Compound  System  Method  Remark  Mean nearest-neighbor distance of Ti [Å]  Shortest nearest-neighbor distance of Ti [Å]  Longest nearest-neighbor distance of Ti [Å]  Displacement of Ti from the lattice site [Å]  Mean nearest-neighbor distance of the replaced atom in the undoped host [Å]  Mean linear lattice strain if the cell were freed [%]
cubic In₂O₃ (Ia-3) doped with 1.9×10²¹ cm⁻³ Ti (6.25% of the In sites)  periodic array of neutral dopants, site beside 6 O, at the undoped r2SCAN lattice, site symmetry 2  r2SCAN  not checked against measurements; another form is close in energy, and other methods may prefer it  2.025  1.933  2.174  0.05  2.189  -0.159